Calculated properties

r²SCAN predicts that CoCuAl3 intermetallic (#63) has a density of 4.84 g/cm^3, a cohesive energy of the solid of 4.20 eV atom⁻¹ and a density of states at the Fermi energy of 0.37 per eV per atom.

r²SCAN predicts that the lithium hafnium boride LiHf3B8 (#191) has a density of 8.87 g/cm^3, an E_hull (compound itself excluded from the hull) of 72 meV atom⁻¹, a cohesive energy of the solid of 6.66 eV atom⁻¹ and a density of states at the Fermi energy of 0.13 per eV per atom.

r²SCAN predicts that CaAl2Si2As2 (#166) has a density of 3.20 g/cm^3, an E_hull (compound itself excluded from the hull) of 10 meV atom⁻¹ and a cohesive energy of the solid of 4.08 eV atom⁻¹.

r²SCAN predicts that SiO2 (#206) has a density of 2.64 g/cm^3, an E_hull (compound itself excluded from the hull) of 21 meV atom⁻¹ and a cohesive energy of the solid of 6.45 eV atom⁻¹. Experiment gives SiO2 (amorphous, fused quartz fiber) a density of 2.2 g/cm³. Experiment gives SiO2 (phase not stated) a cohesive energy of 1864.9 kJ/mol, or 6.4428 eV per atom (standard enthalpy of atomization).